Computed values

With r2SCAN meta-GGA, we obtain for Sn at the symmetric Σ9 (114)[11̄0] tilt GB in Rh (fcc) (substitutional solute on the Rh site, 0.82 atoms nm⁻²) a minimum Sn–Rh separation of 2.69 angstrom, a Bader charge of the Sn solute of 0.85 e and a grain boundary expansion relative to the clean boundary, measured along the boundary normal of 0.04 angstrom.